First-principles data

formula; symmetry; system; functional; result
ZnMgSe2; P-4m2, #115; Na dopant on a Mg site, atomically ordered alloy; r2SCAN+rVV10; "distance from the Na atom to its nearest neighbour, Se (charge +1) 2.71 Å; displacement of the Na atom from the lattice site (charge +1) 1.93 Å; distance from the Na atom to its nearest neighbour, Se (charge 0) 2.68 Å; displacement of the Na atom from the lattice site (charge 0) 0.13 Å"
rhombohedral Bi2Se3; -; Na dopant on a Bi site; DD-RSH-CAM; "distance from the Na atom to its nearest neighbour, Se (charge -2) 2.92 Å; displacement of the Na atom from the lattice site (charge -2) 0.02 Å"